{"formula": "zirconium aluminum telluride Zr6AlTe2", "sg": "P31m", "case": "phosphorus-for-tellurium substitution (P_Te), 1 out of 6", "xc": "DFT (LDA)", "DOS within ~0.4 eV of E_F [states/eV per atom]": 0.713}
{"formula": "LaPd4Zn7Ga intermetallic", "sg": "Cm", "case": "distant pair", "xc": "DFT-r2SCAN", "remark": "doubtful: the cells may differ in a second way, such as a distortion that only some of them made, so their differences needn't come from the stated change", "DOS within ~0.4 eV of E_F [states/eV per atom]": 0.441}
{"formula": "Ti4BiN2S", "sg": "P-6m2", "xc": "DFT (LDA)", "DOS within ~0.4 eV of E_F [states/eV per atom]": 0.527}
{"formula": "scandium copper silicide ScCu6Si2", "sg": "P4/mmm", "xc": "HISS", "DOS within ~0.4 eV of E_F [states/eV per atom]": 0.266}
{"formula": "Y5Ru4Ga intermetallic", "sg": "P4/mmm", "case": "neutral vacant yttrium site (Va_Y) (14-fold site), 40-atom simulation cell", "xc": "DFT-r2SCAN", "remark": "doubtful: a label or description may not fit the structure that was computed", "DOS within ~0.4 eV of E_F [states/eV per atom]": 0.666}
{"formula": "Sn4Si4C3Ge5", "sg": "P1", "case": "arsenic-for-germanium substitution (As_Ge) (site 1 of 5), 1 out of 10", "xc": "HSE12s", "DOS within ~0.4 eV of E_F [states/eV per atom]": 0.108}
{"formula": "LuB2C2", "sg": "P4/mbm", "xc": "rev-vdW-DF2", "DOS within ~0.4 eV of E_F [states/eV per atom]": 0.156}
{"formula": "TaMn2Ga", "sg": "Fm-3m", "case": "neutral H interstitial, 32-atom cell", "xc": "DFT-r2SCAN", "remark": "doubtful", "DOS within ~0.4 eV of E_F [states/eV per atom]": 0.552, "spin polarization around the Fermi energy [%]": -0.76, "net spin magnetisation per cell [Bohr magnetons]": 39.99, "largest atomic spin magnetic moment [Bohr magnetons]": 3.180}
{"formula": "PtCu6", "sg": "I4/mmm", "xc": "DFT-HSE06", "DOS within ~0.4 eV of E_F [states/eV per atom]": 0.248}
{"formula": "Ti4C2SbP", "sg": "P-6m2", "case": "germanium-for-antimony substitution (Ge_Sb), 1 out of 4", "xc": "DFT-HSE06", "DOS within ~0.4 eV of E_F [states/eV per atom]": 0.348}
{"formula": "tin germanide Sn3Ge5", "sg": "P-43m", "case": "carbon-for-tin substitution (C_Sn), doped with 16.7% carbon", "xc": "DFT (LDA)", "DOS within ~0.4 eV of E_F [states/eV per atom]": 0.198}
{"formula": "strontium calcium zinc nitride SrCa2ZnN", "sg": "Pmmm", "case": "sodium-for-strontium substitution (Na_Sr), 1 out of 6", "xc": "DFT-PBEsol", "DOS within ~0.4 eV of E_F [states/eV per atom]": 0.682}